{"formula": "NiCo3Si8", "sg": "Pm-3m", "case": "tin incorporated on the silicon sublattice, 1 in 16", "xc": "GGA-PBE", "density of states within about 0.4 eV of the Fermi level [states/eV per atom]": 0.255}